Calculated properties

compound & symmetry & case & experiment & functional & result \\
\hline
tetragonal Ba1 Ni2 Pb1 Si1 & I4mm, tetragonal & in the BaNi$_2$GeSi lattice & - & DFT (LDA) & calculated E$_{gap}$ 0.00 eV \\
tetragonal Ca1 O4 Sc1 Y1 & I4mm, tetragonal & - & - & mBJ & direction-averaged hole mass m$_h$ (harmonic mean) 1.691 mₑ \\
trigonal Ca1 O2 Zn1 & P3m1, trigonal & (11$\bar{2}$0) in-plane biaxial strain of -3% & - & DFT (LDA) & strain-induced change in total energy 7.867 meV atom⁻¹; mean in-plane stress (negative in compression) -2.519 GPa \\
cubic Al4 Fe1 Hg1 Se8 & F$\bar{4}$3m, cubic & (001) in-plane biaxial strain of +1.5% & - & DFT-PBEsol & density 5.379 g/cc; average nearest-neighbor distance 2.504 Å; min. Hg–1NN distance 2.582 Å; first-shell Hg bond distance (max.) 2.582 Å; strain perpendicular to the (001) plane -1.947 % \\
TiNbO4 & Cmmm & - & - & DFT-PBEsol & a-axis lattice constant 6.621 Å; unit-cell edge length b 6.758 Å; c 2.952 Å; density 5.148 g/cc; average nearest-neighbor distance 1.981 Å \\
rhombohedral I6 Mn1 O18 Tl2 & R$\bar{3}$, rhombohedral & - & - & DFT-r2SCAN & maximum spin magnetic moment on a single atom 2.880 μ_B \\
orthorhombic Fe3 Ni5 Pt4 & Pmmm, orthorhombic & - & - & DFT (LDA) & magnetic moment 1.12 μB/atom \\
cubic Al2 Co1 Ru1 & Fm$\bar{3}$m, cubic & - & - & DFT-r2SCAN & volume per atom 12.4 Å³/atom \\
cubic Ru1 Si2 & Fm$\bar{3}$m, cubic & in the NiSi$_2$ lattice & - & DFT-PBE & DOS near E$_F$ (about ±0.2 eV) 0.636 states/eV per atom; avg. Fermi velocity v$_F$ 6.351 10⁵ m/s \\
trigonal Ga1 P2 Sc1 & P3m1, trigonal & - & - & DFT-PBEsol & volume per atom 22.7 Å³/atom \\
orthorhombic Ag1 Li1 P2 Y1 & Pmmm, orthorhombic & +2% uniaxial strain parallel to [010] & - & DFT-PBEsol & calculated E$_{gap}$ 0.00 eV \\
rhombohedral BaTiO3 & R3m & - & BaTiO3 (P4mm): band gap 3.2 eV (undoped) & HSEsol & calculated E$_{gap}$ 3.77 eV \\